{"formula": "C3H5AgOS2", "sg": "P21/c, No. 14", "xc": "r2SCAN+rVV10", "4d orbital population per Ag atom (occupied states)": 9.8, "silver 4d band centre (filled states only, valence band top at zero) [eV]": -2.94, "1s orbital population per H atom (occupied states)": 0.7, "hydrogen 1s band centre (filled states only, valence band top at zero) [eV]": -5.94, "2p orbital population per C atom (occupied states)": 2.6, "carbon 2p band centre (filled states only, valence band top at zero) [eV]": -6.00}
{"formula": "Sn3AsS6", "sg": "P21/m, No. 11", "xc": "r2SCAN+rVV10", "5s orbital population per Sn atom (occupied states)": 1.5, "barycentre of the filled part of the Sn 5s band referenced to the Fermi energy [eV]": -6.92, "5p orbital population per Sn atom (occupied states)": 1.9, "4s orbital population per As atom (occupied states)": 1.9, "barycentre of the filled part of the As 4s band referenced to the Fermi energy [eV]": -11.03, "4p orbital population per As atom (occupied states)": 2.7}
{"formula": "Fe5Pd6Au", "sg": "Immm, No. 71", "xc": "DFT-r2SCAN", "3d orbital population per Fe atom (occupied states)": 6.5, "barycentre of the filled part of the Fe 3d band referenced to the Fermi energy [eV]": -3.41, "4d orbital population per Pd atom (occupied states)": 9.3, "barycentre of the filled part of the Pd 4d band referenced to the Fermi energy [eV]": -3.35, "5d orbital population per Au atom (occupied states)": 9.7, "barycentre of the filled part of the Au 5d band referenced to the Fermi energy [eV]": -4.80}
{"formula": "Ba2CaAu4Sn3", "sg": "P-4m2", "xc": "DFT-r2SCAN", "5p orbital population per Sn atom (occupied states)": 3.4, "barycentre of the filled part of the Sn 5p band referenced to the Fermi energy [eV]": -2.55}